trigonal ordered In0.5Ga0.25Al0.25N in P3m1, ε_[0001] = +2.4%, uniaxial | DFT (PBE) (remark: doubtful: the gap is so narrow that the bands may be inverted) | electron band mass 0.07 m_0
zinc-blende gallium bismuthide | r2SCAN meta-GGA | formation enthalpy 0.0 eV/atom
beta-tin | PET-OMAD-S (machine-learned potential) (remark: without LO-TO splitting) | ω_max(Γ) 130 1/cm; vs measured: highest zone-centre phonon 126.6 cm⁻¹ (β-Sn, Γ5 mode, zero-pressure value of fit to pressure data, Raman spectroscopy)
trigonal WTeMoO9 in P3m1, +4.5% shear deformation between [0001] and [1-100] | DFT (PBEsol) | strain energy per atom 16.02 meV per atom | shear stress 7.999 GPa